Calculated properties

pristine TiN(100), Mo(CO)6 adsorbed on a full inhibitor layer of thiophene (bound by thiophene → C4H3S* + ½ H2; 3.9 per nm²), less one molecule per cell,, simulation cell cross-section 1.78 nm² / optB88-vdW//r2SCAN+rVV10 (remark: not checked against measurements) / adsorption energy for molecular (undissociated) adsorption, negative if favorable: -1.14 eV
amorphous SiO2 with 4.1 OH per nm², reaction O-H* + MoO2Cl2 → O-MoO2Cl* + HCl at a full inhibitor layer of phenylphosphonic acid (bound by PhPO3H2 + OH* → PC6H6O3* + H2O; 3.4 per nm²), 1.45 nm² cell / r2SCAN+rVV10 (remark: a surface atom is drawn up, over an unknown barrier; an unconfirmed saddle; one patch of a glass that a learned potential made; the slab has a lower form) / TS bond length of the reacting H–Cl pair: 1.83 Å / TS bond length of the reacting Mo–O pair: 2.17 Å / TS bond length of the reacting O–H pair: 1.05 Å / TS bond length of the reacting Mo–Cl pair: 3.31 Å